First-principles data

| Crystal | Space group | Theory | Remark | Result |
|---|---|---|---|---|
| tetragonal Fr3LuF6 | I4/m, no. 87 | DFT-r2SCAN | doubtful: two programs disagree under PBEsol | hole mass (harmonic mean over directions) 7.667 m_e |
| tetragonal YLuVAsO8 | I-4m2, no. 119 | LDA+U | doubtful | hole mass (harmonic mean over directions) 4.141 m_e |
| tetragonal MgLuNS | P4/mmm, no. 123 | TASK | - | hole mass (harmonic mean over directions) 0.376 m_e |
| monoclinic Sr4CaCdO6 | C2/m, no. 12 | DFT-PBEsol | doubtful | hole mass (harmonic mean over directions) 1.464 m_e |
| CdPbSTe | Pmm2 | DFT-HSE06 | doubtful | hole mass (harmonic mean over directions) 0.161 m_e |
| tetragonal Rb2Na2SeTe | P4mm, no. 99 | LAK | doubtful | hole mass (harmonic mean over directions) 1.195 m_e |
| cubic Ba2GaTaO6 | Fm-3m, no. 225 | DFT-HSE06 | doubtful | hole mass (harmonic mean over directions) 1.267 m_e |
| monoclinic ordered PbSe0.75S0.25 | Cm, no. 8 | DFT-r2SCAN | doubtful | hole mass (harmonic mean over directions) 1.569 m_e |
| Hf3TiRh4Bi4 | P-43m | DFT (LDA) | - | hole mass (harmonic mean over directions) 0.302 m_e |
| chalcopyrite BeGeN2 | - | DFT-r2SCAN | - | hole mass (harmonic mean over directions) 0.524 m_e |
| BaYNO | P4/mmm | BLYP | doubtful: the gap is so narrow that the bands may be inverted | hole mass (harmonic mean over directions) 0.214 m_e |
| cubic Sc2SnSe4 | Fd-3m, no. 227 | DFT-r2SCAN | - | hole mass (harmonic mean over directions) 0.450 m_e |
| rhombohedral CrAlF6 | R-3, no. 148 | PBEsol+U+SOC | - | hole mass (harmonic mean over directions) 3.413 m_e; largest spin moment on one atom 2.931 μB; largest orbital moment on one atom, in size 0.046 μB |
| trigonal CsKAg2Te2 | P-3m1, no. 164 | DFT-PBEsol | - | hole mass (harmonic mean over directions) 0.123 m_e; shear modulus (Hill average) 15.57 GPa; Young's modulus (Hill average) 39.16 GPa; elastic constant C11 72.67 GPa; elastic constant C12 32.55 GPa |
| rhombohedral Pb3PtS7Te | R3m, no. 160 | DFT-r2SCAN | doubtful | hole mass (harmonic mean over directions) 1.819 m_e |
| trigonal Cd3HgSTe3 | P3m1, no. 156 | DFT-r2SCAN | doubtful: the gap is so narrow that the bands may be inverted | hole mass (harmonic mean over directions) 0.117 m_e |
| rhombohedral ZrGe5N8 | R-3m, no. 166 | AM05 | - | hole mass (harmonic mean over directions) 0.424 m_e |
| orthorhombic Mg2GeO4 | Imma, no. 74 | DFT-HSE06 | doubtful | hole mass (harmonic mean over directions) 2.915 m_e |
| trigonal CsGaPH | P3m1, no. 156 | DFT (LDA) | - | hole mass (harmonic mean over directions) 0.401 m_e; shear modulus (Hill average) 26.59 GPa; Young's modulus (Hill average) 66.11 GPa; elastic constant C11 97.72 GPa; elastic constant C12 26.27 GPa |
| rhombohedral ordered Cs0.5Rb0.5H | R3m, no. 160 | DFT-PBEsol | - | hole mass (harmonic mean over directions) 0.717 m_e; shear modulus (Hill average) 7.44 GPa; Young's modulus (Hill average) 18.35 GPa; elastic constant C11 20.61 GPa; elastic constant C12 7.87 GPa |
| HgInSe | P-6m2 | TPSS | doubtful: the gap is so narrow that the bands may be inverted | hole mass (harmonic mean over directions) 0.285 m_e |
| tetragonal Na2HgS2 | I4/mmm, no. 139 | DFT-HSE06 | doubtful | hole mass (harmonic mean over directions) 1.152 m_e |
| hexagonal BaCdOS | P6_3mc, no. 186 | PBEsol+U | doubtful | hole mass (harmonic mean over directions) 2.809 m_e |
| tetragonal LiGaSe2 | P-4m2, no. 115 | MGGAC | doubtful | hole mass (harmonic mean over directions) 0.635 m_e |
| orthorhombic SnHf2SiO8 | Immm, no. 71 | DFT-r2SCAN | - | hole mass (harmonic mean over directions) 1.640 m_e |
| monoclinic ordered Ga2Se0.5S2.5 | Cm, no. 8 | r²SCAN+D3(BJ) | - | hole mass (harmonic mean over directions) 0.602 m_e; highest zone-centre vibration of the computed cell 394.4 cm⁻¹; energy of mixing from Ga2S3 and Ga2Se3 in the Cmc21 structure 8.394 meV/atom |
| monoclinic SrCd2C3N6 | C2/m, no. 12 | TPSS | - | hole mass (harmonic mean over directions) 1.248 m_e |
| BeCd2ZnSe4 | R3m | DFT (LDA) | - | hole mass (harmonic mean over directions) 0.224 m_e |
| monoclinic Al2HfO5 | C2/c, no. 15 | DFT-PBEsol | - | hole mass (harmonic mean over directions) 1.234 m_e; shear modulus (Hill average) 113.1 GPa; Young's modulus (Hill average) 286.9 GPa; Poisson's ratio (Hill average) 0.269; longitudinal speed of sound in a polycrystal 7.487 km/s |
| hexagonal LiBaSb | P-6m2, no. 187 | DFT-r2SCAN | - | hole mass (harmonic mean over directions) 0.224 m_e |
| rhombohedral NaBiSSe | R3m, no. 160 | mTASK | doubtful | hole mass (harmonic mean over directions) 1.043 m_e |
| trigonal B6AsN5 | P31m, no. 157 | GLLB-SC | - | hole mass (harmonic mean over directions) 0.731 m_e |